Calculated properties

r²SCAN gives an unsupported (111) film with a thickness of 0.46 nm, made of Mo (space group Im-3m, cubic) (5 atomic layers) a Fermi-level DOS per atom of 0.714 states/(eV atom).
r²SCAN predicts that an unsupported (0001) film with a thickness of 2.35 nm, made of Ru (space group P6_3/mmc, hexagonal) (11 atomic layers) has a Fermi-level DOS per atom of 0.863 states/(eV atom).
r²SCAN gives an unsupported nanowire of diameter 0.47 nm with its axis along [010], made of Ni2Si (space group Pnma, orthorhombic) (6 atoms per repeat, as Ni4Si2) a Fermi-level DOS per atom of 0.504 states/(eV atom).
LDA on PBEsol geometries predicts that randomly distributed Al_W substitutional defects in W (space group Im-3m, cubic) (12.0 per 100 lattice sites) has a Fermi-level DOS per atom of 0.49 states/(eV atom).
r2SCAN on PBEsol geometries gives a-YSi (melt-quenched) (remark: a learned potential made the glass) a g(E_F) of 0.54 states/(eV atom) and an energy above the Cmcm crystal of 0.275 eV/atom.
r2SCAN on PBEsol geometries predicts that antisite disorder in Ta2Si (space group I4/mcm) (long-range order parameter 0.74, where 1 is ordered and 0 random) has a Fermi-level DOS per atom of 0.55 states/(eV atom) and an energy per atom relative to the perfect crystal of 0.264 eV/atom.
LDA on PBEsol geometries gives randomly distributed Ru_Rh substitutional defects in AlRh (space group Pm-3m, cubic) (11.8 per 100 lattice sites, or 24% of the Rh sites) a Fermi-level DOS per atom of 0.17 states/(eV atom).
RPBE on rescaled r2SCAN geometries predicts that an unsupported (10-10) film with a thickness of 1.12 nm, made of MoP (space group P-6m2, hexagonal) (8 atomic layers, unlike faces with the top one P-terminated, with 9.7 N atoms/nm² adsorbed in an ordered layer on the top face) has a Fermi-level DOS normalized per conductor atom of 0.498 states/(eV atom).